Calculated properties

Compound & Theory & Remark & log10 of the reverse rate coefficient in s⁻¹ per surface site at 300 °C, for unit coverages of the reacting species \\
\hline
reaction Ni(EtCp)2* + O* → Ni(cyclo[C(CHCH3)CHCHCHCH])(EtCp)* + OH* on Ni(111) & harmonic transition-state theory on rev-vdW-DF2 & this method missed its lab check on barriers; an adsorbate's ring lies on the surface, and has nearly left its metal; the barrier may be too low, as DFT didn't follow the whole path & -7.7 \\